Compound & Case & Theory & Remark & Core-level O 1s binding energy (from the vacuum level of the adsorbate-free surface, calibrated to one measured line) [eV] & Core-level O 1s binding-energy shift (relative to the substrate's own line) [eV] \\
\hline
pristine β-Ga$_{2}$O$_{3}$(010) & surface O atom (bonded to Ga, and to Hf of the adsorbate; 0.8 Å above the adsorbate-free surface's top heavy atom) beside the adsorbed product of the step Hf(NMe2)4 → Hf(NMe2)3* + NMe2*, coverage 0.73 per nm² & HSE06 ΔSCF on r2SCAN+rVV10 geometries & its lab check passed, but had no case like this; the surface is metastable, as it has a lower form; the product may have lower forms & 536.52 & 0.23 \\